Within optB88-vdW//rev-vdW-DF2, Si2H6 adsorbed on Si-terminated C54-TiSi2(111) precovered with 10.3 CH3 per nm² (1.36 nm² cell) (remark: the same calculation in rev-vdW-DF2 missed its lab check on clean surfaces; the surface itself rearranges; the layer rearranges into a lower form than its reference; an adsorbed state may be short-lived; the layer has a lower arrangement that the search missed; may include a further rebuilding of the surface; it binds differently on the clean surface) is found to have an adsorption energy relative to that on the clean surface (positive = destabilized) of 0.09 eV. Al on La's site next to Ge on La's site in hexagonal La2O3 (P-3m1) (in its lowest form at each charge) was studied in r2SCAN meta-GGA (remark: depends on the cell's size; its two charges lie on unlike sites or axes; not checked against measurements), where its pressure coefficient of the energy separation from the VBM up to the (-1/-3) level equals 55 meV/GPa and its pressure coefficient of the depth of the (-1/-3) charge transition level below the conduction band edge equals -53 meV/GPa. N2O* → NO* + N* on Ru(0001) already carrying 9.8 × 10¹⁴ CO/cm² (1.02 nm² cell) was studied in harmonic transition-state theory on RPBE//rev-vdW-DF2 (remark: the barrier may be too high, as the path starts above the reactants' lowest state; the reactant is unbound in this method, so this means little), where its log10 of the rate constant of the forward reaction in s⁻¹ at 200 °C equals 6.0, its log10 of the rate constant of the forward reaction in s⁻¹ at 300 °C equals 7.1 and its log10 of the rate constant of the forward reaction in s⁻¹ at 400 °C equals 7.8. Within DD-PBE0 on HSE06 geometries, the point defect Rh(i) in baddeleyite-type hafnia (charge 0, spin 1/2, about C1 symmetry, nucleus: O with 3 Hf at 2.09 to 2.15 Å and 1 Rh at 2.17 Å, 2.17 Å from the atom with the most spin) (remark: this charge is never the stable one) is found to have a ¹⁷O isotropic hyperfine coupling constant of -31.7 MHz, an anisotropic part b of the ¹⁷O hyperfine interaction (A∥ = a_iso + 2b) of -9.03 MHz, a C_Q(¹⁷O) of -2.41 MHz and a ∫(ρ↑ − ρ↓) dV over the atom's Voronoi cell of 0.054 electrons.